DFT results

Task: estimate the r²SCAN with HSE06 band edges result for bromine substituting for oxygen (BrO) in WO₃ (tungsten oxide) (space group #14) (on the 4e site with 2 W neighbours at a mean 1.97 Å) (remark: a charge may not be stable; an unsure finite-size correction; the host's gap is unsure; this method missed its lab check).
Answer: ε(3+/5+) − Ev 1.13 eV and Ec − ε(3+/5+) 1.97 eV

Q: What does r²SCAN+rVV10 give for a C atom (in C2H5Ga; bonded to 2 H, C and Ga) of reacted GaEt3 (split into C2H5Ga (on Ir) and 2 × C2H5 (on Ir)) on clean Ir(111) (coverage 0.98 per nm²) (remark: other products may be lower)?
A: The bond length d(C-H) is 1.09 Å, the bonded C–C distance is 1.53 Å, the bond length d(C-Ga) is 1.96 Å and the height h above the top non-H atom of the adsorbate-free slab is 3.9 Å.

Q: What does PBEsol on r²SCAN geometries give for Ni migration by the vacancy mechanism in TiSi (space group Pnma) (on Ti's site, paired with a vacancy of Ti, axes b < c < a) (remark: not checked against measurements; activation energies built on it missed their lab check)?
A: The activation energy for migration in the [010] direction is 3.21 eV, the upper-bound activation energy for migration in three dimensions is 3.71 eV and the highest saddle-point energy for solute jumps, relative to the most stable solute–vacancy pair is 0.90 eV.

Q: What does r²SCAN give for Al:CdSe in the wurtzite (P6₃mc) phase at [Al] = 1.1×10²¹ cm⁻³ (6.25% of the Cd sites) (periodic array of neutral dopants, at the undoped r2SCAN+rVV10 lattice, no spin-orbit coupling) (remark: not checked against measurements)?
A: The zone-folding-corrected Fermi velocity ratio vF(doped)/vF(undoped band) is 1, the spectral weight of the unfolded band at the Fermi surface is 93 %, the Al band character at EF is 3.8 % and the replaced-atom character of the undoped band at the Fermi surface is 2.9 %.

Q: What does r²SCAN ΔSCF on HSE06 geometries give for an In atom (bonded to 5 O at 2.14 to 2.33 Å and 1 In at 2.88 Å; 3.9 Å from the defect's centre; 1.3 Å into the bixbyite In2O3 from the interface) at an O vacancy with 2 N in place of 2 O beside it (charge +4; 0.9 Å into the amorphous Al2O3 from the interface) in a stack of amorphous Al2O3 on bixbyite In2O3(001) (remark: atoms' shifts narrowly missed their lab check; one small model of the interface; includes a wider rearrangement of the stack; atoms move off their sites)?
A: The ΔEB(In 3d) relative to the same atom in the defect-free system is 1.24 eV.

Task: estimate the rev-vdW-DF2//r²SCAN+rVV10 result for the reaction O-H* + O-TiF3* → (O)2TiF2* + HF (later ligand exchange; following O-H* + TiF4 → O-TiF3* + HF; the grafted Ti is bonded to one O and one OH of the surface) on hydroxylated anatase TiO₂(001) surface with a terminal OH density of 4.7 nm⁻² (1.28 nm² cell) (remark: r2SCAN+rVV10 missed its lab check on barriers).
Answer: energy barrier 0.62 eV, barrier for the back reaction of the adsorbed products 0.16 eV and overall activation energy, largest rise from any state to a later one, with desorption included 0.75 eV

Task: estimate the r²SCAN (VASP) result for O on Sb's site at the intrinsic stacking fault on (111) in AlSb (space group F-43m) (charge +1) (remark: not checked against measurements; uncertain by about 0.005 eV from the potential step across the fault).
Answer: dopant segregation energy at the site closest to the fault plane, taken from the side of the polar fault with the lower dopant energy, negative values meaning segregation is favored -0.029 eV and dopant segregation energy at the most favorable site near the fault, taken from the side of the polar fault with the lower dopant energy, negative values meaning segregation is favored -0.038 eV

Task: estimate the r²SCAN on r²SCAN+rVV10 geometries result for reacted InMe3 (split into C2H6In (on Al and F) and CH3 (on Al)) on (0001)-oriented AlN with three-quarters of a monolayer of fluorine atoms, referenced to the topmost aluminum layer (coverage 1.00 per nm²) (remark: the slab has an unscreened polarization field; other products may be lower).
Answer: vacuum-level shift upon adsorption (vs. the adsorbate-free surface) -0.45 eV

Task: estimate the RPBE//r²SCAN+rVV10 result for the etch step (*Ge)SiH2Cl + HF(g) → *GeH + SiH2ClF(g) (HF breaking the last Si-Ge back bond) on (111)-oriented germanium in which every top surface atom carries one H atom (1.25 nm² cell) (remark: not checked against measurements).
Answer: pre-reaction adsorption energy (negative = favorable) -0.04 eV, relative energy of the separated products (separated reactants = 0) -1.12 eV, reaction energy from separated reactants to adsorbed products -0.94 eV and desorption energy of the gas-phase product -0.18 eV

Task: estimate the transition-state theory on r²SCAN+rVV10 result for the reaction S-S + H2O → S-OH + H-S of one molecule with one S-S bond in amorphous GeS2 (at one 2.02 Å bond picked as typical, with the attacked S bonded to 1 S and 1 Ge, and the leaving S to 1 S and 1 Ge at an angle of 105° to the bond) (remark: not checked against measurements; a learned potential made the glass; may be several orders of magnitude too high; the highest of 2 saddles; no tunnelling or back reaction).
Answer: base-10 logarithm of the unimolecular rate constant in s⁻¹ for reaction of the pre-reactive complex at 25 °C -32.6 and log10 of the reaction rate per bond in s⁻¹ at 25 °C, in equilibrium with the gas at 1 bar -33.4

Q: What does GGA-PBEsol give for the band of the torsion of OH bonded to Si (one mode per cell) at the reacting site before the step Hf-O-H* + AlMe3 → Hf-O-AlMe2* + CH4 (earlier: HfCl4 binds at O-H and loses Cl as HCl, then H2O replaces the grafted group's Cl with OH, releasing HCl (three times)) on α-cristobalite SiO2(101) with 4.9 single silanols per nm² (1.6 nm² cell) (remark: not checked against measurements)?
A: The IR band intensity per simulation cell (electric field along the surface normal) is 2.3 km/mol.

Task: estimate the PBEsol on rescaled r²SCAN geometries result for phosphorus diffusing interstitially in CoSi (cobalt silicide) (space group #198) (at rest P takes a site of Si and pushes that atom out) (remark: not checked against measurements; the barrier for three-dimensional diffusion is at rougher settings; one hop wasn't confirmed by a DFT saddle, so a barrier may be higher; reaching this path from the most stable site may cost more).
Answer: migration barrier for 3D diffusion without ZPE correction 0.80 eV and 3D diffusion barrier with r2SCAN zero-point correction 0.79 eV

Q: What does LAK on r²SCAN geometries give for an O atom (bonded to 3 Ga; to 2 Ga and 1 Zn without the defect; 3.85 Å from the defect) at an O vacancy holding one H (charge -1; as H on metal; the missing O was bonded to 2 Ga and 1 Zn; nearest metals Ga at 1.4 Å, Zn at 1.8 Å, Ga at 2.2 Å, Ga at 3.1 Å and Ga at 3.2 Å) in amorphous Ga-Zn oxide (Ga:Zn = 2:1) (remark: such values missed their lab check; a learned potential made the glass; metals trap two of the electrons; the sign means little, as η is near 1)?
A: The electric quadrupole coupling constant C_Q of the O-17 nucleus is -3.75 MHz.

Q: What does r²SCAN give for RhSi (rhodium silicide) (space group #198) (B20 structure, in tension along [110], other stresses relaxed)?
A: The strain energy at 11.1% tensile strain is 93.4 meV atom⁻¹, the strain energy at 11.5% tensile strain is 99.0 meV atom⁻¹, the strain energy at 12.5% tensile strain is 112.1 meV atom⁻¹, the strain energy at 12.8% tensile strain is 116.0 meV atom⁻¹, the strain energy at 13.1% tensile strain is 120.2 meV atom⁻¹ and the strain energy at 13.8% tensile strain is 127.9 meV atom⁻¹.

Task: estimate the HSE06 on r²SCAN geometries result for a Ga atom (neighbours O at 1.82, 1.86 and 1.94 Å; H at 1.66 Å; nearest metal In at 3.16 Å; 1.66 Å from the defect) at an O vacancy holding one H (charge +1; as H on metal; the missing O was bonded to 2 In and 1 Ga; nearest metals Ga at 1.9 Å, In at 2.1 Å, In at 2.4 Å, Ga at 3.0 Å and In at 3.1 Å) in amorphous oxide of In and Ga in the atomic ratio 2:1 (remark: such values missed their lab check; a learned potential made the glass).
Answer: ⁷¹Ga NMR quadrupolar coupling parameter C_Q 24.6 MHz and electric field gradient asymmetry parameter 0.61

Task: estimate the r²SCAN with semicore states result for an O atom (bonded to 4 In at 2.13 to 2.31 Å) in amorphous In-Ga-Zn-O (In:Ga:Zn = 4:1:1) (defect-free, quenched sample 6) (remark: such values missed their lab check; a learned potential made the glass).
Answer: electric quadrupole coupling constant C_Q of the O-17 nucleus 2.25 MHz

Task: estimate the HSE06 on r²SCAN+rVV10 geometries result for a vacancy of oxygen at the 180-degree domain wall on (010) in polar orthorhombic (Pca21) HfO₂ (with the tetragonal pattern kept and the polar layers in register, at -2% biaxial strain across the polar axis, charge 0, defect at (0.25, 0.75, 0.25) of the non-polar parent's cell, 3-fold O site, one defect per 52 Å² of wall) (remark: not checked against measurements).
Answer: energy of attraction between the defect and the domain wall (negative if they repel) 0.073 eV and absolute value of the defect energy difference between the two domains 0.001 eV

Task: estimate the r²SCAN result for an O atom (bonded to 2 In and 2 Zn; to 3 In and 1 Zn without the defect; 3.83 Å from the defect) at an O vacancy holding one H (charge -1; as H on metal; the missing O was bonded to 2 In and 1 Zn; nearest metals Zn at 1.9 Å, In at 2.1 Å, In at 2.2 Å, Zn at 2.6 Å and Zn at 2.9 Å) in amorphous In-Zn oxide (In:Zn = 1:3) (remark: not checked against measurements; a learned potential made the glass; it may ionize in a larger cell; metals trap two of the electrons, and in HSE06 such forms are almost never as stable as charge +1; without the cell's charged background, about 0.2 eV higher per unit of positive charge; with the core hole its sign may differ).
Answer: O 1s XPS binding energy shift (initial-state approximation) referenced to the mean of all O sites in the defect-free film -0.55 eV and initial-state oxygen 1s core-electron binding energy minus that of the same atom without the defect -0.30 eV

Q: What does transition-state theory on RPBE//r²SCAN+rVV10 give for the ligand transfer F* + SiCl(CH3)3 → Cl* + SiF(CH3)3, which hands Cl to a top Al atom (originally bonded to 2 O and 2 F) on α-Al₂O₃(0001) slab with a fluorinated surface holding 10.2 F per nm² (1.37 nm² cell) (remark: r2SCAN+rVV10 missed its lab check on barriers; the starting site has a lower form)?
A: The common logarithm of the reaction frequency per free site in s⁻¹ at 150 °C, gas supplied at 1 Torr is -8.2, the common logarithm of the reaction frequency per free site in s⁻¹ at 250 °C, gas supplied at 1 Torr is -6.5 and the common logarithm of the reaction frequency per free site in s⁻¹ at 350 °C, gas supplied at 1 Torr is -5.4.

Q: What does HISS give for an O vacancy near the interface of Al2SiO5 on GaN(0001) (4.8 Å into the amorphous Al2SiO5 from interface 2, the N face, (000-1), of GaN against Al2SiO5, at a site bonded to 3 Al, Fermi level at the VBM of GaN, against O2 molecules) (remark: one site in one model; not checked against measurements)?
A: The ΔEf, charge state +1 is 3.19 eV.

Q: What does r²SCAN+rVV10//rev-vdW-DF2 give for N,N'-dimethylacetamidinate (Me-amd) dissociation Al(Me-amd)Cl₂* → AlCl₂* + Me-amd* on Al/Ru-terminated RuAl(110) (Me-amd: N,N'-dimethylacetamidinate) (remark: the same calculation in rev-vdW-DF2 missed its lab check; the slab's lower magnetic state isn't used; the top lies below the separated reactants or products)?
A: The activation barrier relative to the adsorbed reactant is 0.08 eV and the transition-state energy relative to the gas-phase reactant is -2.39 eV.

Q: What does ωB97M-V/SMD//B3LYP-D4 give for the second transition state in the aqueous cleavage of the Si-C bond of Si(OH)3-CH2F (a cluster model of a low-k film, as made or after a plasma) by water (3 further explicit waters, in pure water, associative path; at this point: Si-C breaks and 2 H transfers)?
A: The WBI of the Si–C bond to the leaving group is 0.18, the intrinsic atomic orbital (IAO) charge on the Si center is 1.89 e and the IAO partial charge of the leaving carbon atom is -0.52 e.

Task: estimate the transition-state theory with Eckart tunneling on PW6B95-D3(BJ)//ωB97X-D3(BJ) result for gas-phase ligand exchange between GeCl₄ and In(CH₃)₃ to form GeCl₃CH₃ and In(CH₃)₂Cl (remark: not checked against measurements).
Answer: base-10 logarithm of the limiting high-pressure rate constant k∞ in cm³ molecule⁻¹ s⁻¹ at 100 °C -24.7, base-10 logarithm of the limiting high-pressure rate constant k∞ in cm³ molecule⁻¹ s⁻¹ at 200 °C -22.8, base-10 logarithm of the limiting high-pressure rate constant k∞ in cm³ molecule⁻¹ s⁻¹ at 300 °C -21.5 and base-10 logarithm of the limiting high-pressure rate constant k∞ in cm³ molecule⁻¹ s⁻¹ at 400 °C -20.5

Task: estimate the DD-PBE0 on HSE06 geometries result for silicon substituting for hafnium neighboring nitrogen substituting for oxygen (SiHf–NO) in HfZrO₄ (hafnium zirconium oxide) (space group #7) (polar orthorhombic phase, Hf and Zr in alternate (001) planes, charge +2, spin 1/2, on the O site with 2 Hf and 2 Zr at a mean 2.19 Å, about C1 symmetry, nucleus: O with 1 Si at 1.64 Å, 1 Hf at 2.16 Å and 1 Zr at 2.41 Å, 2.54 Å from the atom with the most spin).
Answer: ¹⁷O Fermi contact term -4.68 MHz, anisotropic ¹⁷O hyperfine coupling constant b (A∥ = a + 2b) -3.06 MHz, oxygen-17 quadrupole coupling constant (QCC) -3.89 MHz and local spin population from Voronoi analysis 0.017 electrons

Q: What does RPBE//rev-vdW-DF2 give for the reaction Rh(hfac)(CO)2* → Rh(hfac)(CO)* + CO* on Rh(211) precovered with 1.1 hfac per nm² (1.78 nm² cell, hfac: hexafluoroacetylacetonate) (remark: it binds differently on the clean surface)?
A: The transition-state energy relative to that on the clean surface, both referenced to the gas phase is 1.67 eV.

Task: estimate the r²SCAN+rVV10 result for a neutral As atom on C's site in diamond(001)-2×1, clean (1.01 nm² cell) (remark: a carrier lies partly on the slab's underside; includes a rearrangement of the surface; its electronic state is in doubt; the reference's carrier lies at the surface, so it depends on that one's depth).
Answer: Bader charge of the As atom (in the third atomic layer (under a dimer row)) 1.78 e

Task: estimate the r²SCAN result for a Zn atom (bonded to 5 O; 3.65 Å from the defect) at an O vacancy with one H 2.8 Å away (charge -1; as H on metal; the missing O was bonded to 2 In, 1 Ga and 1 Zn; the metals nearest to the vacant site are In at 1.5 Å, In at 2.1 Å, Zn at 2.2 Å, Ga at 2.2 Å and Ga at 3.4 Å) in amorphous In-Ga-Zn oxide (In:Ga:Zn = 3:1:2) (remark: such values missed their lab check; a learned potential made the glass; metals trap two of the electrons, and in HSE06 such forms are almost never as stable as charge +1).
Answer: ⁶⁷Zn C_Q -26.3 MHz and electric field gradient asymmetry parameter 0.56

Task: estimate the r²SCAN-D4/SMD//B3LYP-D4 result for the aqueous oxidation of the Si-Si bond of SiH2(SiH3)-SiH3 (a cluster model of silicon) by HO2⁻ (6 further explicit waters, etchant at 1 mol/L, multistep oxidation) (remark: this method missed its lab check).
Answer: effective activation Gibbs energy at 25 °C (maximum rise above the lowest preceding minimum, reactants included) 34.9 kJ mol⁻¹ and lg(k/s⁻¹) per bond from Eyring theory at 25 °C and c(etchant) = 1 mol/L 6.7

Q: What does r²SCAN+rVV10 on rev-vdW-DF2 geometries give for an ordered monolayer of the phosphonic acid C6H7O3P (R-PO(OH)2 → RPO3H* + ½ H2, R = phenyl) on clean Pd(111) (5.09 molecules per nm², 2 per cell) (remark: not checked against measurements; r2SCAN+rVV10's magnetism here may be an artefact; without spin, though the layer may be magnetic)?
A: The reaction energy per molecule relative to the uncoated surface and gas-phase molecules (negative = favorable) is -1.52 eV.

Q: What does rev-vdW-DF2 give for the band of the rock of NH2 bonded to two Si (one mode per cell) at the reacting site after the step N-H* + MoCl5 → N-MoCl4* + HCl on β-Si₃N₄(0001) surface terminated with 6.0 NH₂ and 6.0 NH per nm² (1.5 nm² cell) (remark: not checked against measurements; other bonds also changed, which the equation doesn't show; the product may have lower forms; less sure, as it couples to atoms that were held)?
A: The IR band intensity per simulation cell (electric field along the surface normal) is 6.6 km/mol.

Task: estimate the PBE0-D3(BJ)/SMD//B3LYP-D4 result for the reaction HF + Si(OH)₃(SiH₂PH₂) → SiF(OH)₃ + SiH₃(PH₂) in aqueous solution (undissociated molecules at 1 mol/L in pure water, no explicit solvent) (remark: checked against only a few measurements; the continuum hydrates HF too weakly).
Answer: ΔrG(25 °C) -139.3 kJ mol⁻¹

Task: estimate the GGA-PBEsol result for the band of the symmetric C-H stretch of CH2 bonded to N and Ru (mixed with the symmetric C-H stretch of CH3 bonded to N; one mode per cell) at the reacting site after the step NMe2* → MeN=CH2* + H* (earlier: NMe2 is adsorbed alone) on clean Ru(0001) (1.0 nm² cell) (remark: not checked against measurements; the product may have lower forms).
Answer: IR band intensity per simulation cell (electric field along the surface normal) 7.1 km/mol